Computed values

tetragonal InPd₂Ti (P4/mmm) by r²SCAN+SOC => volume 17 Å³ per atom
triclinic BaP₁₀Si₇ (P1), biaxial ε_∥ = +0.8%, (001) plane by DFT-HSE06 => distance from phosphorus to the furthest atom in its first coordination sphere 2.313 angstrom, strain component in the direction normal to (001) -0.362 %
YScTi4Co2 (Pm), at 2.5 GPa by DFT-r2SCAN => volume 17 Å³ per atom
Zr2Nb2Ge3 (C2/m) by DFT-r2SCAN => volume 18 Å³ per atom